DFT results

Q: What does r²SCAN give for an O atom (bonded to 2 In and 2 Zn at 2.02 to 2.23 Å) in low-density a-InGaZnO₄ model with ρ = 5.24 g·cm⁻³ (defect-free, quenched sample 4) (remark: such values missed their lab check; a learned potential made the glass)?
A: The ¹⁷O C_Q is 1.57 MHz and the ηQ is 0.46.